Calculated properties

With HSE06 hybrid DFT, we obtain for interstitial Mo in monoclinic HfO2 [P21/c] (charge -1, spin 1/2, about C1 symmetry, nucleus: Hf with 7 O at 2.04 to 2.25 Å, 5.28 Å from the atom with the most spin) a spin density integrated over the atom's Voronoi cell of 0.006 electrons and a d-projected spin magnetization within the atom's PAW sphere of 0.005 electrons.
Calculations on the H interstitial neighboring a Ga substitutional on Si in alpha-quartz SiO2 (charge +1, spin 1/2, about C1 symmetry, nucleus: Si with 4 O at 1.58 to 1.70 Å, 1.7 Å from the atom with the most spin) with DD-PBE0 on HSE06 geometries (remark: HSE06, which gave the structure, may spread the hole too far) yield a spin density integrated over the atom's Voronoi cell of -0.012 electrons.
Calculations on a B substitutional on Si neighboring a B substitutional on Si in 4H-SiC (4H polytype, charge -1, spin 1/2, on the hexagonal site of Si and the hexagonal site of Si, about C1 symmetry, nucleus: Si with 4 C at 1.87 to 1.90 Å, 1.87 Å from the atom with the most spin, mean of 2 alike) with PBEsol on HSE06 geometries yield a spin density integrated over the atom's Voronoi cell of 0.013 electrons.
Calculations on a vacancy on the O sublattice in ZrHfO4 [Pc] (polar orthorhombic phase, Hf and Zr in alternate (001) planes, charge -1, spin 1/2, on the O site with 2 Hf and 2 Zr at a mean 2.19 Å, about C1 symmetry, nucleus: Zr with 6 O at 2.10 to 2.26 Å, 3.33 Å from the atom with the most spin) with r²SCAN on HSE06 geometries yield a spin density integrated over the atom's Voronoi cell of 0.197 electrons.
With HSE06 hybrid DFT, we obtain for Ga at a substitutional site neighboring Ga at a substitutional site in Si (charge -1, spin 1/2, about D3d symmetry, nucleus: Si with 4 Si at 2.35 to 2.36 Å, 5.87 Å from the atom with the most spin, mean of 6 alike) a spin density integrated over the atom's Voronoi cell of 0.012 electrons, an integrated s spin density inside the atomic PAW sphere of 0.001 electrons and a l = 1 component of the spin population in the atom's PAW sphere of 0.005 electrons.
Calculations on Cr on Ga's site in InGaZnO4 [P2/m] (Ga and Zn ordered in rows, charge +2, spin 1/2, about Cs symmetry, nucleus: Cr with 5 O at 1.63 to 2.15 Å, part of the defect and with the most spin) with HSE06 hybrid DFT yield a spin density integrated over the atom's Voronoi cell of 1.037 electrons, an integrated s spin density inside the atomic PAW sphere of 0.005 electrons, a l = 1 component of the spin population in the atom's PAW sphere of 0.005 electrons and a d-projected spin magnetization within the atom's PAW sphere of 1.027 electrons.
With DD-PBE0 on HSE06 geometries, we obtain for the H interstitial neighboring the H interstitial in hexagonal La2O3 (charge -1, spin 1/2, about C2 symmetry, nucleus: La with 7 O at 2.35 to 2.76 Å, 4.81 Å from the atom with the most spin, mean of 2 alike) (remark: this charge is never the stable one) a spin density integrated over the atom's Voronoi cell of 0.003 electrons.
With PBEsol on HSE06 geometries, we obtain for a vacancy on the O sublattice in sinoite (Si2N2O) (charge +1, spin 1/2, about Cs symmetry, nucleus: Si with 3 N at 1.69 to 1.70 Å, with the most spin, mean of 2 alike) (remark: this charge is never the stable one) a spin density integrated over the atom's Voronoi cell of 0.286 electrons.